{"compound": "ilmenite-type NaNbO3", "method": "DFT-r2SCAN", "volumetric mass density [g/cm3]": 4.25, "crystal binding energy relative to isolated atoms [eV per atom]": 5.95, "lab value": "NaNbO3 (orthorhombic, Pbcm): density 4.55 g/cm³"}
{"compound": "LaMgTiN3", "space_group": "Pna21, No. 33", "method": "DFT-r2SCAN", "volumetric mass density [g/cm3]": 4.68, "energy relative to the most stable decomposition products [meV atom⁻¹]": 38, "crystal binding energy relative to isolated atoms [eV per atom]": 5.63}
{"compound": "CuGa3Cr8Se16", "space_group": "P-4m2, No. 115", "method": "DFT-r2SCAN", "volumetric mass density [g/cm3]": 5.48, "energy relative to the most stable decomposition products [meV atom⁻¹]": 16, "crystal binding energy relative to isolated atoms [eV per atom]": 3.66, "N(EF) [per eV per atom]": 0.24}
{"compound": "Hg2GeBi4", "space_group": "Pm", "method": "r2SCAN+rVV10", "volumetric mass density [g/cm3]": 9.87, "energy relative to the most stable decomposition products [meV atom⁻¹]": 47, "crystal binding energy relative to isolated atoms [eV per atom]": 2.20, "N(EF) [per eV per atom]": 0.18}
{"compound": "Ni3TiO5", "space_group": "P-3", "method": "r2SCAN+U", "volumetric mass density [g/cm3]": 5.68}
{"compound": "Ti3MoN5", "space_group": "Pmma, No. 51", "method": "DFT-r2SCAN", "volumetric mass density [g/cm3]": 5.57, "crystal binding energy relative to isolated atoms [eV per atom]": 6.29, "N(EF) [per eV per atom]": 0.23}
{"compound": "Au6Sb", "space_group": "R-3, No. 148", "system": "spin-unpolarized", "method": "r2SCAN+rVV10", "volumetric mass density [g/cm3]": 16.96, "crystal binding energy relative to isolated atoms [eV per atom]": 3.60, "N(EF) [per eV per atom]": 0.302}
{"compound": "CoAlB", "space_group": "C2/m", "method": "DFT-r2SCAN", "volumetric mass density [g/cm3]": 5.36, "energy relative to the most stable decomposition products [meV atom⁻¹]": 103, "crystal binding energy relative to isolated atoms [eV per atom]": 5.09, "N(EF) [per eV per atom]": 0.17}
{"compound": "CuMnVSe4", "space_group": "I222, No. 23", "method": "r2SCAN+rVV10", "volumetric mass density [g/cm3]": 4.72, "energy relative to the most stable decomposition products [meV atom⁻¹]": 102, "crystal binding energy relative to isolated atoms [eV per atom]": 3.97}
{"compound": "Y2ZnNiSe5", "space_group": "P-3m1", "method": "r2SCAN+rVV10", "volumetric mass density [g/cm3]": 5.33, "energy relative to the most stable decomposition products [meV atom⁻¹]": 136, "crystal binding energy relative to isolated atoms [eV per atom]": 4.54, "N(EF) [per eV per atom]": 0.25}
{"compound": "CaSb2Se3S", "space_group": "Pnma", "system": "no spin", "method": "r2SCAN+rVV10", "volumetric mass density [g/cm3]": 4.67, "crystal binding energy relative to isolated atoms [eV per atom]": 3.56}
{"compound": "BaSrZr2O6", "space_group": "I-42m", "method": "DFT-r2SCAN", "volumetric mass density [g/cm3]": 5.81, "energy relative to the most stable decomposition products [meV atom⁻¹]": 14, "crystal binding energy relative to isolated atoms [eV per atom]": 6.81}